{"formula": "near-interface N vacancy in Si3N4/Si(001)", "case": "distance to interface 2 = 0.2 Å, in a-Si3N4, Si coordination number 3", "xc": "DFT-HSE06", "remark": "one site in one model; a metastable level; this method missed its lab check", "thermodynamic charge-state transition energy (+3/+2) from the top of the silicon valence band [eV]": 0.07, "depth of the (+3/+2) transition level below the Si conduction band edge [eV]": 1.05, "thermodynamic transition level ε(+3/+2) relative to the valence band maximum of amorphous Si3N4 [eV]": 1.51, "trap level (+3/+2) below EC of a-Si3N4 [eV]": 2.93}
{"formula": "Si vacancy near the interface of SiO2 on Si(001) under 1.5% biaxial compression", "case": "Si side of interface 1, 7.7 Å in, site bound to 4 Si", "xc": "TASK", "remark": "one site in one model; one charge is only metastable; the same calculation in HSE06 missed its lab check", "thermodynamic charge-state transition energy (+2/+1) from the top of the silicon valence band [eV]": -0.53, "thermodynamic charge-state transition energy (+1/0) from the top of the silicon valence band [eV]": -0.27}
{"formula": "interstitial H near the interfaces of the HfO2/SiO2/Si(001) structure", "case": "6.5 Å on the Si side of interface 1, the top Si(001) face under SiO2, coordinated by 2 Si at charge +1 and by 1 Si at charge -1", "xc": "TASK", "remark": "one site in one model; its depth differs with its charge; the same calculation in HSE06 missed its lab check", "thermodynamic charge-state transition energy (+1/-1) from the top of the silicon valence band [eV]": 0.66}
{"formula": "H interstitial near the Si4O5N2–Si(001) interface", "case": "2.5 Å into the Si from interface 2, bonded to 2 Si at charge +1, bonded to 1 Si at charge -1", "xc": "HISS", "remark": "one site in one model; its depth differs with its charge; the same calculation in HSE06 missed its lab check", "thermodynamic charge-state transition energy (+1/-1) from the top of the silicon valence band [eV]": 0.99}
{"formula": "N dangling bond (back-bonded to two Si atoms) with added H near the Si2N2O/Si(001) interface", "case": "a-Si2N2O side of interface 1, d = 0.4 Å", "xc": "HISS", "remark": "one site in one model; one charge is only metastable; a lower structure may be missing; its depth differs with its charge; the same calculation in HSE06 missed its lab check", "thermodynamic charge-state transition energy (+2/0) from the top of the silicon valence band [eV]": -0.12}
{"formula": "Si monovacancy near the interface between HfO2 and Si(001)", "case": "0.3 Å into the Si from interface 1, the upper (001) face of Si against HfO2, at a site bonded to 2 O + 2 Si", "xc": "DFT-HSE06", "remark": "one site in one model; a metastable level; includes a wider rearrangement of the stack; not converged with the cell's size; this method missed its lab check", "thermodynamic charge-state transition energy (-1/-2) from the top of the silicon valence band [eV]": 0.82, "depth of the (-1/-2) transition level below the Si conduction band edge [eV]": 0.31, "thermodynamic transition level ε(-1/-2) relative to the valence band maximum of amorphous HfO2 [eV]": 2.99, "trap level (-1/-2) below EC of a-HfO2 [eV]": 2.56}
{"formula": "a Si dangling bond (backed by three Si) near the interface of Al2O3/SiO2 on Si(001)", "case": "0.7 Å into the Si from interface 4, the lower (001) face of Si against SiO2", "xc": "DFT-r2SCAN", "remark": "one site in one model; one charge is only metastable; the same calculation in HSE06 failed its lab check", "thermodynamic charge-state transition energy (+1/0) from the top of the silicon valence band [eV]": -0.23}
{"formula": "O vacancy near the interface of Hf0.5Zr0.5O2/SiO2 on the (001) surface of Si", "case": "0.9 Å into the amorphous Hf0.5Zr0.5O2 from interface 3, the second interface of SiO2 with Hf0.5Zr0.5O2, at a site bonded to 1 Si + 2 Zr", "xc": "TASK", "remark": "one site in one model; one charge is only metastable; the glass itself may hold the carrier; includes a wider rearrangement of the stack; not converged with the cell's size; a lower structure may be missing; the same calculation in HSE06 missed its lab check", "thermodynamic charge-state transition energy (+2/+1) from the top of the silicon valence band [eV]": 1.43}
{"formula": "interstitial H near the interfaces of the ZrO2/SiO2/Si(001) structure", "case": "6.5 Å on the Si side of interface 1, the top Si(001) face under SiO2, coordinated by 2 Si at charge +1 and by 1 Si at charge -1", "xc": "HISS", "remark": "one site in one model; a metastable level in HSE06; the same calculation in HSE06 missed its lab check", "thermodynamic charge-state transition energy (0/-1) from the top of the silicon valence band [eV]": 0.97}